When a Ga atom (bonded to 4 O; 2.43 Å from the defect) at interstitial H (charge -1; as a hydroxyl; nearest metals Ga at 2.4 Å, Ga at 2.4 Å, In at 2.6 Å, In at 2.7 Å and In at 2.9 Å) in a-InGaZnO$_4$ obtained at a quenching rate of 3 K ps⁻¹ is calculated with LAK on r²SCAN geometries (remark: such values missed their lab check; a learned potential made the glass; metals trap two of the electrons, and in HSE06 such forms are almost never as stable as charge +1), the ⁷¹Ga quadrupole coupling constant (C_Q) is 7.5 MHz.
We ran r²SCAN+rVV10 on the reaction O-SiH3* + H2O → O-SiH2(OH)* + H2 (co-reactant's ligand exchange; following O-H* + SiH3(NiPr2) → O-SiH3* + HNiPr2; the grafted Si is bonded to one O of the surface) on amorphous SiO2 with 4.1 OH per nm² (1.45 nm² cell) (remark: one patch of a glass that a learned potential made) and found that its Bader charge on the reacting Si atom in the transition state is 3.02 e.
When O$_2$ adsorbed on Ru(0001) bearing a monolayer H overlayer in fcc hollows (undissociated, 0.99 molecules/nm²) is calculated with RPBE (remark: at best metastable, as a reacted form is lower in r2SCAN+rVV10; a bond of the surface opens), the shortest bond from adsorbate O to surface Ru is 2.05 Å.
We ran rev-vdW-DF2//r²SCAN+rVV10 on a full inhibitor layer of butanethiol (bound by BuSH + F* → C4H9S* + HF) on amorphous HfO2 with 6.7 F per nm² (1.19 nm² cell, 4.2 molecules per nm²) (remark: r2SCAN+rVV10 missed its lab check on layers' densities and losses; one patch of a glass that a learned potential made; sensitive to the site; the full layer is unfavourable at 200 °C and 100 Pa; the slab has a lower form; this layer may not form) and found that its mean ΔE$_{rxn}$ per molecule is 0.38 eV and its reaction energy of putting back the most weakly held molecule is 0.66 eV.